Calculated properties

Manganese incorporated on the zirconium sublattice in monoclinic ZrO2 (P21/c) (spin-2 center in the -1 charge state, symmetry close to C1) was studied in hybrid DFT (HSE06), where its net spin on all the Mn atoms equals 3.85 electrons, its net spin on all the O atoms equals 0.11 electrons and its net spin on all the Zr atoms equals 0.04 electrons.